{"formula": "BaZrO3 (perovskite, 8 f.u.) with W-for-Zr substitution (×1) and Ba vacancy (×1)", "case": "lowest-energy arrangement found, stress-free relaxation, SG R3m, pseudocubic axes chosen so a ≤ b ≤ c, single domain at 0 K with strain fixed", "xc": "PBEsol", "remark": "the same calculation in r2SCAN+rVV10 missed its lab check", "directionally averaged static relative permittivity εr": 49.5, "total (electronic + ionic) dielectric constant along a": 49.5, "static permittivity in the b direction": 49.5, "static εr along c": 49.5}
{"formula": "monoclinic HfO2(001) on amorphous SiO2", "case": "Y on Hf's site (charge -1; 0.9 Å into the monoclinic HfO2 from the interface; nearest its centre are Y at 0.0 Å, O at 2.1 Å and O at 2.2 Å) in a stack", "xc": "PBEsol on HSE06 geometries", "remark": "atoms' shifts narrowly missed their lab check; one small model of the interface", "initial-state shift in the 1s binding energy of one oxygen atom caused by the defect centered 3.6 Å away [eV]": -0.49, "mean initial-state Hf 4f core-level shift (CLS) in binding energy due to the defect for 2 atoms at 3.7 Å from its centre [eV]": -0.34, "initial-state shift in the 4f binding energy of one hafnium atom caused by the defect centered 3.8 Å away [eV]": -0.57}